Computed values

At the DFT-PBEsol level, Zn in an interstitial position in periclase (MgO) (electrically neutral) shows a distance between Zn and its 3 nearest O neighbours of 1.96 Å, a stretching force constant between zinc and each of its 3 nearest oxygen atoms of 8.2 eV/Å², a nearest-neighbor Zn–Mg distance of 2.11 Å and a bond-stretching force constant k between Zn and its nearest Mg neighbor of 14.7 eV/Å².